Calculated properties

CoHf<sub>2</sub>Si<sub>2</sub> in #12 (under biaxial strain of +3% in the (001) plane) was studied in BEEF-vdW, where its electronic density of states near the Fermi level (within about 0.2 eV) equals 0.681 states/eV per atom. Within rev-vdW-DF2, VZrS<sub>2</sub>Se<sub>2</sub> in #164 (under biaxial strain of +1% in the (0001) plane) (remark: doubtful: the average over energy may be far from the value at the Fermi level itself, and can even change the other way) is found to have an electronic density of states near the Fermi level (within about 0.2 eV) of 0.355 states/eV per atom.